According to LDA, a neutral vacant O site (Va_O) (next to 2 Ta and 1 Ti) in MgTiTa2O8 (C2, No. 5) (48-atom cell) has a calculated largest eigenvalue gap in the neighborhood of the Fermi level of 2.222 eV and a calculated energy gap between occupied and unoccupied states of 0.491 eV. At the r²SCAN level, a neutral Sb vacancy (site 1 of 4) in In4GaPSb4 (Cm) (30-atom cell) shows an average outward breathing displacement of the defect's nearest neighbours of -0.305 angstrom and a largest displacement magnitude among host-lattice atoms of 0.634 angstrom.